Zr2ScMgC (P4/mmm), Si_C defect, sublattice concentration 1/6 | hybrid DFT (HSE06) | ΔE_sub 2.26 eV